Calculated properties

a-Ga-Zn-O (cation ratio Ga:Zn = 1:1), O atom (neighbours Ga at 1.94 Å (which has 4 O), Zn at 2.01 Å (4 O), Zn at 2.04 Å (4 O), Ga at 2.14 Å (4 O); 2.61 Å from the defect) at an O vacancy (charge 0; the missing O was bonded to 3 Ga; nearest metals Ga at 1.6 Å, Ga at 1.7 Å, Ga at 2.4 Å, Zn at 3.0 Å and Zn at 3.4 Å), 1 eV broadening, energy scale calibrated to ZnO's measured peak; LAK with a full core hole on r2SCAN geometries (remark: such values missed their lab check; a learned potential made the glass); photon energy at which the O K-edge absorption cross section first reaches 0.25 Mb 532.24 eV; intensity-weighted mean energy of the O K-edge absorption (528–548 eV) 538.65 eV; location of the 1st of 3 maxima in the O K-edge absorption cross-section 533.8 eV; O K-edge photoabsorption peak location (no. 2 of 3) 538.3 eV; photon energy at the 3rd of 3 O K-edge absorption maxima 543.2 eV
α-AlF₃ (112̄0) surface, top Al atom (originally bonded to 5 F) carrying 2 PMe3, 1.39 nm² cell; r2SCAN+rVV10 (remark: a state may be metastable); q_Bader(Al) 2.56 e; total net charge on the ligands (Bader) 0.24 e; Δz of the Al atom (positive outward) 0.37 Å; shortest aluminum–surface bond length 1.77 Å; number of remaining Al–surface bonds 4
gaseous ZrH(iPr)3, name: hydridotriisopropylzirconium; ωB97X-D3(BJ); center–ligand internuclear distance R(Zr–H) 1.892 Å; shortest distance from the central zirconium atom to a ligand carbon atom 2.197 Å; maximum centre-to-ligand Zr–C distance 2.214 Å; smallest carbon–zirconium–carbon angle 108 degrees; widest C–Zr–C angle 114 degrees; smallest C–Zr–H bond angle 93 degrees
Ta2N in P-31m, W migration by the interstitial mechanism; DFT (r2SCAN) (remark: not checked against measurements); Em in the (001) plane 2.14 eV; migration barrier in all three dimensions 2.35 eV